DFT results

At the r²SCAN level, RbCrF6 (R-3) (-3.6% biaxial strain in the (0001) plane) (remark: doubtful) shows an energy relative to the unstrained cell of 6.788 meV/atom.
At the DD-r2SCANH level, monoclinic ordered BiSeI0.5Br0.5 (Pm, no. 6) (uniaxial ε_[001] = +2.4%, ε⊥ = 0) shows a computed band gap of 2.18 eV.
According to r²SCAN, tetragonal RhNiCuAl3 (P4mm, no. 99) (remark: without LO-TO splitting) has a top optical phonon of 383 cm⁻¹.
At the HSE06 level, rhombohedral LuSc2N (R-3m, no. 166) (remark: without LO-TO splitting) shows a top optical phonon of 441 cm⁻¹.